Simulation summary

According to PBEsol, Ir2Pd2CoNi3Si4 [No. 42] has an electronic density of states near the Fermi level (within about 0.4 eV) of 0.535 states/eV per atom.